Computed values

[r2SCAN] trigonal Pb7Tl2 (P-31m): 6s-projected electron count per Tl site in the occupied bands = 1.7, mean energy of the filled thallium 6s states measured from the Fermi level = -5.65 eV, 6p-projected electron count per Tl site in the occupied bands = 1.5, mean energy of the filled thallium 6p states measured from the Fermi level = -3.63 eV, 6s-projected electron count per Pb site in the occupied bands = 1.8, mean energy of the filled lead 6s states measured from the Fermi level = -8.20 eV
[r²SCAN+rVV10] In5Bi2 (C2/m): 5s-projected electron count per In site in the occupied bands = 1.3, mean energy of the filled indium 5s states measured from the Fermi level = -4.85 eV, 5p-projected electron count per In site in the occupied bands = 1.7, 6s-projected electron count per Bi site in the occupied bands = 1.7, mean energy of the filled bismuth 6s states measured from the Fermi level = -10.70 eV, 6p-projected electron count per Bi site in the occupied bands = 3.2
[r2SCAN] orthorhombic PtSc4Zn3 (Pmmm): 3d-projected electron count per Sc site in the occupied bands = 2.1, mean energy of the filled scandium 3d states measured from the Fermi level = -1.88 eV, 5d-projected electron count per Pt site in the occupied bands = 9.0, mean energy of the filled platinum 5d states measured from the Fermi level = -3.81 eV, 3d-projected electron count per Zn site in the occupied bands = 9.9, mean energy of the filled zinc 3d states measured from the Fermi level = -7.28 eV
[r²SCAN+U] VSbO2Cl (P21/m): 3d-projected electron count per V site in the occupied bands = 3.5, centre of gravity of the occupied V 3d states with respect to the top of the valence band = -1.31 eV, 5s-projected electron count per Sb site in the occupied bands = 1.6, centre of gravity of the occupied Sb 5s states with respect to the top of the valence band = -8.12 eV, 5p-projected electron count per Sb site in the occupied bands = 1.5, centre of gravity of the occupied Sb 5p states with respect to the top of the valence band = -5.61 eV
[r2SCAN] CaV2O6 (P-31m): 3d-projected electron count per V site in the occupied bands = 2.8, centre of gravity of the occupied V 3d states with respect to the top of the valence band = -3.54 eV, 2p-projected electron count per O site in the occupied bands = 4.8, centre of gravity of the occupied O 2p states with respect to the top of the valence band = -2.17 eV
[r2SCAN] K2EuNb6F18 (R-3): 3p-projected electron count per K site in the occupied bands = 6.0, centre of gravity of the occupied K 3p states with respect to the top of the valence band = -15.66 eV, 5d-projected electron count per Eu site in the occupied bands = 0.6, centre of gravity of the occupied Eu 5d states with respect to the top of the valence band = -7.65 eV, 4f-projected electron count per Eu site in the occupied bands = 6.9, centre of gravity of the occupied Eu 4f states with respect to the top of the valence band = -0.17 eV
[r²SCAN+U] monoclinic Cr2F6Sr (C2/m): 3d-projected electron count per Cr site in the occupied bands = 4.3, centre of gravity of the occupied Cr 3d states with respect to the top of the valence band = -1.64 eV, 2p-projected electron count per F site in the occupied bands = 5.7, centre of gravity of the occupied F 2p states with respect to the top of the valence band = -5.98 eV
[r²SCAN+rVV10] monoclinic AcAgSe3Sr (P21/m): 4d-projected electron count per Ag site in the occupied bands = 9.8, centre of gravity of the occupied Ag 4d states with respect to the top of the valence band = -3.76 eV, 6d-projected electron count per Ac site in the occupied bands = 1.9, 5f-projected electron count per Ac site in the occupied bands = 0.5, centre of gravity of the occupied Ac 5f states with respect to the top of the valence band = -2.16 eV, 4p-projected electron count per Se site in the occupied bands = 4.9
[r2SCAN] cubic AgNi4Y (F-43m): 4d-projected electron count per Y site in the occupied bands = 2.5, mean energy of the filled yttrium 4d states measured from the Fermi level = -2.58 eV, 3d-projected electron count per Ni site in the occupied bands = 8.9, mean energy of the filled nickel 3d states measured from the Fermi level = -1.70 eV, 4d-projected electron count per Ag site in the occupied bands = 9.8, mean energy of the filled silver 4d states measured from the Fermi level = -4.96 eV
[r2SCAN] LiCeCuS3 (P21/m): 5d-projected electron count per Ce site in the occupied bands = 2.1, 4f-projected electron count per Ce site in the occupied bands = 1.0, centre of gravity of the occupied Ce 4f states with respect to the top of the valence band = -1.27 eV, 3d-projected electron count per Cu site in the occupied bands = 9.6, centre of gravity of the occupied Cu 3d states with respect to the top of the valence band = -2.35 eV, 3p-projected electron count per S site in the occupied bands = 4.7
[r2SCAN] orthorhombic CsGaK4O4 (Pbca): 4p-projected electron count per Ga site in the occupied bands = 0.8, centre of gravity of the occupied Ga 4p states with respect to the top of the valence band = -1.79 eV, 2p-projected electron count per O site in the occupied bands = 5.2, centre of gravity of the occupied O 2p states with respect to the top of the valence band = -0.71 eV
[r2SCAN] monoclinic C3Nb4Si3Ta2 (C2/c): 2p-projected electron count per C site in the occupied bands = 3.2, mean energy of the filled carbon 2p states measured from the Fermi level = -4.80 eV
[r2SCAN] MgAl4 (Immm): 3p-projected electron count per Al site in the occupied bands = 2.3, mean energy of the filled aluminum 3p states measured from the Fermi level = -4.04 eV
[r2SCAN] orthorhombic CuIn5La6 (Cmmm): 5d-projected electron count per La site in the occupied bands = 2.2, mean energy of the filled lanthanum 5d states measured from the Fermi level = -1.69 eV, 4f-projected electron count per La site in the occupied bands = 0.1, mean energy of the filled lanthanum 4f states measured from the Fermi level = -0.99 eV, 3d-projected electron count per Cu site in the occupied bands = 9.7, mean energy of the filled copper 3d states measured from the Fermi level = -2.53 eV
[r2SCAN] cubic Na8P4Sn (Fd-3m): 5s-projected electron count per Sn site in the occupied bands = 1.2, centre of gravity of the occupied Sn 5s states with respect to the top of the valence band = -7.80 eV, 5p-projected electron count per Sn site in the occupied bands = 2.5, 3p-projected electron count per P site in the occupied bands = 4.5, centre of gravity of the occupied P 3p states with respect to the top of the valence band = -1.07 eV
[r2SCAN] tetragonal Ba2Ga4Ge3Zn (P-4m2): 4p-projected electron count per Ga site in the occupied bands = 2.3, mean energy of the filled gallium 4p states measured from the Fermi level = -3.64 eV, 4s-projected electron count per Ge site in the occupied bands = 1.4, mean energy of the filled germanium 4s states measured from the Fermi level = -8.72 eV, 4p-projected electron count per Ge site in the occupied bands = 3.0, mean energy of the filled germanium 4p states measured from the Fermi level = -3.44 eV
[r2SCAN] rhombohedral Co13Fe4La2 (R3m): 5d-projected electron count per La site in the occupied bands = 2.6, mean energy of the filled lanthanum 5d states measured from the Fermi level = -2.71 eV, 4f-projected electron count per La site in the occupied bands = 0.2, mean energy of the filled lanthanum 4f states measured from the Fermi level = -1.90 eV, 3d-projected electron count per Fe site in the occupied bands = 6.7, mean energy of the filled iron 3d states measured from the Fermi level = -3.08 eV
[r²SCAN+rVV10] rhombohedral Cs4Np3S8Y (R-3m): 5p-projected electron count per Cs site in the occupied bands = 6.0, centre of gravity of the occupied Cs 5p states with respect to the top of the valence band = -9.82 eV, 4d-projected electron count per Y site in the occupied bands = 1.7, 6d-projected electron count per Np site in the occupied bands = 1.9, 5f-projected electron count per Np site in the occupied bands = 4.2, centre of gravity of the occupied Np 5f states with respect to the top of the valence band = -0.67 eV
[r2SCAN] tetragonal RhTa3 (P4/mmm): 5d-projected electron count per Ta site in the occupied bands = 4.0, mean energy of the filled tantalum 5d states measured from the Fermi level = -2.52 eV, 4d-projected electron count per Rh site in the occupied bands = 8.2, mean energy of the filled rhodium 4d states measured from the Fermi level = -3.56 eV
[r2SCAN] Na3Mn2ZrSe6 (C2/m): 3d-projected electron count per Mn site in the occupied bands = 5.3, mean energy of the filled manganese 3d states measured from the Fermi level = -3.23 eV, 4d-projected electron count per Zr site in the occupied bands = 2.6, 4p-projected electron count per Se site in the occupied bands = 4.9, mean energy of the filled selenium 4p states measured from the Fermi level = -2.67 eV
[r2SCAN] monoclinic FeS17Th8 (C2/m): 3d-projected electron count per Fe site in the occupied bands = 6.3, centre of gravity of the occupied Fe 3d states with respect to the top of the valence band = -3.19 eV, 6d-projected electron count per Th site in the occupied bands = 2.2, 5f-projected electron count per Th site in the occupied bands = 0.6, centre of gravity of the occupied Th 5f states with respect to the top of the valence band = -2.62 eV, 3p-projected electron count per S site in the occupied bands = 4.6
[r²SCAN+rVV10] tetragonal AsOSbSr4 (I4mm): 4p-projected electron count per As site in the occupied bands = 5.0, centre of gravity of the occupied As 4p states with respect to the top of the valence band = -1.00 eV, 2p-projected electron count per O site in the occupied bands = 5.4, centre of gravity of the occupied O 2p states with respect to the top of the valence band = -3.07 eV
[r²SCAN+rVV10] RaPo (Fm-3m): 6p-projected electron count per Po site in the occupied bands = 5.4, centre of gravity of the occupied Po 6p states with respect to the top of the valence band = -0.87 eV
[r2SCAN] monoclinic BiMg4Sn (C2/c): 5s-projected electron count per Sn site in the occupied bands = 1.7, mean energy of the filled tin 5s states measured from the Fermi level = -8.10 eV, 5p-projected electron count per Sn site in the occupied bands = 4.4, mean energy of the filled tin 5p states measured from the Fermi level = -2.83 eV, 6s-projected electron count per Bi site in the occupied bands = 1.9, mean energy of the filled bismuth 6s states measured from the Fermi level = -11.64 eV
[r2SCAN] orthorhombic CuNb2O6: 3d-projected electron count per Cu site in the occupied bands = 9.2, centre of gravity of the occupied Cu 3d states with respect to the top of the valence band = -1.91 eV, 4d-projected electron count per Nb site in the occupied bands = 2.5, centre of gravity of the occupied Nb 4d states with respect to the top of the valence band = -4.27 eV, 2p-projected electron count per O site in the occupied bands = 4.9, centre of gravity of the occupied O 2p states with respect to the top of the valence band = -3.15 eV
[r2SCAN] Ba5Rh2Au (I4/mcm): 5p-projected electron count per Ba site in the occupied bands = 6.0, mean energy of the filled barium 5p states measured from the Fermi level = -14.06 eV, 4d-projected electron count per Rh site in the occupied bands = 9.0, mean energy of the filled rhodium 4d states measured from the Fermi level = -1.68 eV, 5d-projected electron count per Au site in the occupied bands = 9.9, mean energy of the filled gold 5d states measured from the Fermi level = -4.43 eV
[r2SCAN] rhombohedral As3PtSe4Y8 (R-3m): 4d-projected electron count per Y site in the occupied bands = 2.0, 5d-projected electron count per Pt site in the occupied bands = 9.0, mean energy of the filled platinum 5d states measured from the Fermi level = -3.68 eV, 4s-projected electron count per As site in the occupied bands = 1.5, mean energy of the filled arsenic 4s states measured from the Fermi level = -11.28 eV, 4p-projected electron count per As site in the occupied bands = 4.0
[r2SCAN] monoclinic Cu3Rh2Sc4 (C2/m): 3d-projected electron count per Sc site in the occupied bands = 1.9, mean energy of the filled scandium 3d states measured from the Fermi level = -2.33 eV, 4d-projected electron count per Rh site in the occupied bands = 8.5, mean energy of the filled rhodium 4d states measured from the Fermi level = -2.87 eV, 3d-projected electron count per Cu site in the occupied bands = 9.7, mean energy of the filled copper 3d states measured from the Fermi level = -3.28 eV
[r2SCAN] MnCrN2 (I-42d): 3d-projected electron count per Mn site in the occupied bands = 5.3, mean energy of the filled manganese 3d states measured from the Fermi level = -3.28 eV, 3d-projected electron count per Cr site in the occupied bands = 4.4, mean energy of the filled chromium 3d states measured from the Fermi level = -3.59 eV, 2p-projected electron count per N site in the occupied bands = 4.2, mean energy of the filled nitrogen 2p states measured from the Fermi level = -5.03 eV
[r2SCAN] Tb2Tl (Pmmn): 5d-projected electron count per Tb site in the occupied bands = 2.1, mean energy of the filled terbium 5d states measured from the Fermi level = -1.45 eV, 6s-projected electron count per Tl site in the occupied bands = 1.3, mean energy of the filled thallium 6s states measured from the Fermi level = -6.93 eV, 6p-projected electron count per Tl site in the occupied bands = 2.5, mean energy of the filled thallium 6p states measured from the Fermi level = -1.67 eV
[r2SCAN] tetragonal As4BaFe8 (I4/m): 4p-projected electron count per As site in the occupied bands = 4.2, mean energy of the filled arsenic 4p states measured from the Fermi level = -4.14 eV
[r²SCAN+rVV10] tetragonal Ag2Cs2S4Ti (P42/mcm): 3p-projected electron count per S site in the occupied bands = 4.9, centre of gravity of the occupied S 3p states with respect to the top of the valence band = -2.59 eV